Calculated properties

hexagonal Pt$_{2}$CaBa (P$\bar{6}$m2) / r2SCAN meta-GGA / mean interband ε2 from 800 to 2500 nm 22
orthorhombic Zn$_{3}$Cu$_{3}$Pd$_{2}$ (Pmmm) / r2SCAN meta-GGA / mean interband ε2 from 800 to 2500 nm 34
orthorhombic PtCo$_{3}$ (Pmmn) / r2SCAN meta-GGA / mean interband ε2 from 800 to 2500 nm 44
Ru2Ir (Pnma) / r2SCAN meta-GGA / mean interband ε2 from 800 to 2500 nm 43